First-principles data

With r²SCAN+rVV10, we obtain for TaV2Se2S4 in P3m1 a Ta-site μ_spin magnitude (incl. SOC) of 0.23 μB, a V-site μ_spin magnitude (incl. SOC) of 1.00 μB and a net μ_spin (SOC) of 0.52 μB per formula unit. With r²SCAN+rVV10, we obtain for OsHBrCl6 in P1 an Os-site μ_spin magnitude (incl. SOC) of 1.02 μB. Calculations on La2NiPt4Si3 in P-4m2 with DFT (r2SCAN) yield a Ni-site μ_spin magnitude (incl. SOC) of 0.40 μB and a net μ_spin (SOC) of 0.56 μB per formula unit. Calculations on Ba3Rh2Au2 in C2/m with DFT (r2SCAN) yield a Rh-site μ_spin magnitude (incl. SOC) of 0.28 μB.